DFT results

Formula	Symmetry	Theory	Result
BaTmAuTe3	Cmcm	r²SCAN+rVV10	effective mass of electrons 0.65 m_0
MoAl2O6	P42/mnm	DFT-r2SCAN	incompressibility 234 GPa
VCrCsCl6	P312	DFT-HSE06	computed smallest direct band-gap energy E_g,dir 2.02 eV
NpBi2YO8	Cmmm	DFT-r2SCAN	hole effective mass along the c axis 0.88 m_0; a-axis hole effective mass 1.7 m_0; hole eff. mass (b direction) 2.7 m_0
SnFe2Y6	Immm	DFT-r2SCAN	magnitude of m_s(Y) with SOC 0.19 Bohr magnetons; net spin moment with SOC 1.77 μB per formula unit
PdRhCa	Imma	DFT-r2SCAN	volume-normalised absorption cross-section of a small spherical particle in water over 400–700 nm 20 μm²/μm³; volume-normalised absorption cross-section of a small spherical particle in water over 700–1350 nm 3.8 μm²/μm³
Fe2ScLaGe2C	Cm	DFT-r2SCAN	E_form -0.46 eV/atom
Sc6Si2AsSe3	C2/m	DFT-r2SCAN	mean Bader atomic volume of scandium 11.4 Å³; mean Bader atomic volume of silicon 30.0 Å³; mean Bader atomic volume of arsenic 29.8 Å³; mean Bader atomic volume of selenium 29.8 Å³
Li5BiSi2O8	C2	r²SCAN shifted to the HSE06 gap	n_∞ 1.80; high-frequency dielectric constant 3.24; RI at 589 nm 1.85; long-wavelength birefringence 0.043; birefringence at 589 nm 0.050; reciprocal dispersive power 22
RbCuMnS3	P21/m	DFT-r2SCAN	total magnetic moment per atom 0.50 μB per atom
Al2Te5	C2/m	r²SCAN+SOC	hole-band spin splitting 0.00 meV; linear spin-splitting coefficient for holes 0.00 eV Å; conduction-band spin splitting 0.00 meV; spin-splitting strength α in the conduction band 0.00 eV Å
Pu3KRb2O12	R-3m	DFT-r2SCAN	m_e* in the ab plane 1.6 m_0